Calculated properties

With PBEsol, we obtain for tetragonal Ni4PtAl3 (space group P4/mmm, No. 123) a volume of 12.0 Å^3/atom. Calculations on CoAgCu2 (space group Pmm2) with r²SCAN+rVV10 yield a magnetic moment per atom of 0.48 μB per atom. With LDA, we obtain for trigonal Rh2Au (space group P-3m1, No. 164) a formation energy from the elements of 0.15 eV atom⁻¹. With PBEsol, we obtain for orthorhombic MgSn2As2 (space group Cmc2_1, No. 36) (+1% uniaxial deformation along [100]) (remark: doubtful) an energy difference ΔE with respect to the unstrained lattice of 0.484 meV atom⁻¹. With revTPSS, we obtain for tetragonal La2Rh4FeSb3 (space group P-4m2, No. 115) (remark: doubtful: it includes the strain energy of another functional's geometry) a formation energy from the elements of -0.74 eV atom⁻¹. With PET-OMat-S (machine-learned potential), we obtain for Ti3Co4Pt (space group R-3m) a volume of 12.9 Å^3/atom. With PBEsol, we obtain for V4CdO10 (space group Amm2) a magnetic moment per atom of 0.13 μB per atom. With r²SCAN50, we obtain for orthorhombic Al5As4Sb (space group Imm2, No. 44) a computed min. direct gap of 3.563 eV.